Computed values

HfScLaBaO6 (space group R3); r2SCAN+D3(BJ) (remark: doubtful: the cell and its end members may not have kept one structure); formation energy referenced to the R3 phases of BaLa2HfO6 and BaSc2HfO6: -12.01 meV per atom